According to r2SCAN, an O atom (bonded to 4 In; 3.02 Å from the defect) (the higher in shift of 2 such) at an O vacancy (charge +2; the missing O was bonded to 4 In; nearest metals In at 2.1 Å, In at 2.3 Å, In at 2.7 Å, In at 2.9 Å and In at 3.2 Å) in amorphous 10:1:1 indium-gallium-zinc oxide (remark: not checked against measurements; a learned potential made the glass; without the cell's charged background, about 0.2 eV higher per unit of positive charge; with the core hole its sign may differ) has an initial-state ΔBE(O 1s) vs. the O mean in the defect-free film of 0.10 eV and an O 1s binding energy shift in the initial-state approximation, relative to the same atom without the defect of 0.05 eV.

At the r2SCAN+rVV10 level, Hf(NEt2)4 adsorbed on Mo(110), with half a layer of O in threefold hollows (2×1) (molecular adsorption, coverage 0.55 nm⁻²) (remark: at best metastable, as a reacted form is lower in r2SCAN+rVV10) shows a shortest adsorbate–surface C–Mo distance of 2.54 Å, a shortest adsorbate–surface Hf–O distance of 2.37 Å, a shortest adsorbate–surface N–Mo distance of 2.25 Å, a shortest adsorbate–surface H–Mo distance of 1.98 Å, a largest Δr(Hf–N) upon adsorption of 0.253 Å and a largest Δr(C–H) upon adsorption of 0.076 Å.